Computed values

## amorphous InGaZnO4 of low density (4.75 g/cm³), O atom (bonded to 2 Ga and 1 Zn; 3.15 Å from the defect) at interstitial H (charge +1; as a hydroxyl; nearest metals Ga at 2.4 Å, In at 2.7 Å, Ga at 3.3 Å, Zn at 3.5 Å and Ga at 3.7 Å)
LAK on r2SCAN geometries results
remark: such values missed their lab check; a learned potential made the glass
C_Q (e²qQ/h) of ¹⁷O: 4.40 MHz